Computed values

[HSE] Ca₆Si₂O (Fm-3m): calculated band gap = 0.73 eV